Computed values

We ran r2SCAN on Ru$_{4}$Ir(10$\bar{1}$1) (#166) (9.2 Å thin film) and found that its surface energy is 3.18 J/m2.

We ran r2SCAN on neutral carbon on the nitrogen site (C_N) (site 2 of 2) in a sheet of ZnB2C8N8 (supercell of 19 atoms) and found that its net spin moment of the cell is 1 μB and its largest spin moment on one atom is 0.249 μB.

When Cd$_{2}$Zn$_{3}$S$_{2}$Te$_{3}$ (#160) is calculated with Stillinger-Weber (force field), the volume is 26.7 Å³/atom.

We ran WC on Sb substituting for Pd (site 2 of 2) in Ba2CaPd3O6 (Fmmm) (1 in 6) and found that its net spin moment of the cell is 1 μB and its largest spin moment on one atom is 0.587 μB.